Computed values

formula & space group & system & functional & remark & result & measured \\
\hline
AuHg2InS4 & Pmn21 & - & r²SCAN & doubtful & m_h* (harmonic average over directions) 1.453 m₀ & - \\
4H-silicon carbide & P63mc & applied [1-100]–[11-20] shear of +3% & BLYP & - & m_h* (harmonic average over directions) 0.709 m₀ & unstrained SiC (4H, P63mc): hole mass 1 m_e (density-of-states) \\
HfTiS4 & C2/m & - & r²SCAN+D3(BJ) & - & m_h* (harmonic average over directions) 0.649 m₀ & - \\
SrCaSnGeSe4 & P-1 & - & r²SCAN & doubtful & m_h* (harmonic average over directions) 0.603 m₀ & - \\
Al4As3Sb & P-4m2 & - & MS1 & - & m_h* (harmonic average over directions) 0.272 m₀ & - \\
La2NOCl & P3m1 & - & SG4 & doubtful & m_h* (harmonic average over directions) 3.418 m₀ & - \\
CdTaNO2 & P4mm & - & WC & - & m_h* (harmonic average over directions) 0.760 m₀ & - \\
InGaAl3P5 & R3m & +1.2% biaxial strain in the (0001) plane & GGA-PBEsol & - & m_h* (harmonic average over directions) 0.317 m₀; energy difference ΔE with respect to the unstrained lattice 3.207 meV/atom; average in-plane stress (tensile positive) 2.022 GPa & - \\
Sr2CdO2I2 & C2/m & - & r²SCAN+rVV10 & - & m_h* (harmonic average over directions) 1.156 m₀; polycrystalline shear modulus in the Voigt-Reuss-Hill approximation 17.95 GPa; VRH-averaged elastic modulus E 46.70 GPa; Hill-averaged Poisson ratio 0.301; polycrystalline longitudinal sound velocity 3.433 km/s & - \\
Cs2InSb & P21/m & -0.5% uniaxial deformation along [010] & revTPSS & - & m_h* (harmonic average over directions) 1.203 m₀ & - \\
Ca2Al3GaTe8 & C2 & - & r²SCAN & - & m_h* (harmonic average over directions) 0.918 m₀ & - \\
Sr2ZnPBi & P21/m & - & GGA-PBEsol & doubtful: the gap is so narrow that the bands may be inverted & m_h* (harmonic average over directions) 0.065 m₀ & - \\